When Al₅As₃Se₃ (space group #25) is calculated with HLE16, the electron effective mass is 0.22 electron masses.
When Al₂InGa₄N₇ (space group #160) is calculated with DFT (PBEsol), the volume is 9.5 Å³ per atom.
We ran SevenNet-0 (machine-learned potential) on Mg₃CaSr₂ (space group #123) and found that its bulk modulus is 20 GPa.
We ran MACE-MPA-0 (machine-learned potential) on FeGa₂Zr₆N₃ (space group #12) and found that its shear modulus (Hill average) is 52.47 GPa, its Young's modulus (Hill average) is 135.0 GPa, its Poisson's ratio (Hill average) is 0.286, its longitudinal speed of sound in a polycrystal is 5.061 km/s, its transverse speed of sound in a polycrystal is 2.770 km/s and its elastic Debye temperature is 365.8 K.
We ran hybrid DFT (HSE06) on NiVC (space group #189) and found that its density of states within about 0.2 eV of the Fermi level is 0.110 states/eV per atom, its spin polarisation near the Fermi level is 12.47 % and its largest spin moment on one atom is 1.040 μB.
We ran CAM-B3LYP+SOC on Al₃GaSb₂Bi₂ (space group #42) (-1% [010] uniaxial strain) and found that its volume is 30.2 Å³ per atom.
When WMoSr₂O₆ (space group #2) is calculated with DFT (PBEsol), the calculated band gap is 0.00 eV.
We ran DFT (r2SCAN) on Au₂CaSrAs₂ (space group #44) and found that its mean distance from Ca to its 12 nearest neighbours is 3.287 Å.
We ran DFT (LDA) on Hf₃MgC (space group #221) and found that its lowest optical phonon at the zone centre (negative if imaginary) is 129.6 cm⁻¹.
When Al₃Au₂CuTi₂Hf (space group #38) is calculated with DFT (PBEsol), the lowest optical phonon at the zone centre (negative if imaginary) is 81.57 cm⁻¹.
We ran DFT (r2SCAN) on Ta₂SbAsO₁₀ (space group #81) and found that its electron effective mass is 0.56 electron masses.
When BiRbS₂ (space group #160) is calculated with vdW-DF2, the volume is 31.3 Å³ per atom.
We ran PBEsol+DMFT on Ga₂ZnPd₄Sc (space group #123) and found that its largest lasting moment of a d shell in the paramagnet is 0.009 μB, its largest instantaneous moment of a d shell is 0.706 μB and its mass enhancement of the quasiparticles is 1.013.
We ran DFT (r2SCAN) on BiScCsH (space group #156) (remark: doubtful) and found that its hole mass (harmonic mean over directions) is 2.248 m_e.
When Al₃CuRhPt (space group #25) is calculated with PET-OMAD-S (machine-learned potential), the shear modulus (Hill average) is 24.30 GPa, the Young's modulus (Hill average) is 68.79 GPa, the Poisson's ratio (Hill average) is 0.415, the longitudinal speed of sound in a polycrystal is 4.684 km/s, the transverse speed of sound in a polycrystal is 1.781 km/s and the elastic Debye temperature is 238.8 K.
We ran B3LYP on ZnHgMg₄Te₆ (space group #156) and found that its bulk modulus is 35 GPa.
When HgO (mercury oxide) (space group #186) (keeping the CdO lattice) is calculated with TASK, the density of states within about 0.2 eV of the Fermi level is 0.055 states/eV per atom.
When InPdLaSr (space group #216) is calculated with DFT (PBEsol), the bulk modulus is 52 GPa.
We ran r2SCAN+SOC on W₆VTi (space group #123) and found that its volume is 15.5 Å³ per atom.
We ran HISS on MnFe2Pt (space group R-3m) (remark: not the ground state) and found that its density of states within about 0.2 eV of the Fermi level is 0.273 states/eV per atom, its spin polarisation near the Fermi level is -11.60 % and its largest spin moment on one atom is 4.247 μB.
When Ni₂HfB₂ (space group #69) is calculated with hybrid DFT (HSE06), the density of states within about 0.4 eV of the Fermi level is 0.349 states/eV per atom.
We ran DFT (LDA) on MoYGe (space group #129) and found that its formation energy is -0.57 eV per atom.
When Si₂GeSSe₅ (space group #156) is calculated with rVV10 (remark: without LO-TO splitting), the highest zone-center phonon is 437 cm⁻¹.
When Au₂Mg₂Sr₂Si₃Ge (space group #5) is calculated with DFT (PBEsol), the lowest optical phonon at the zone centre (negative if imaginary) is 62.90 cm⁻¹.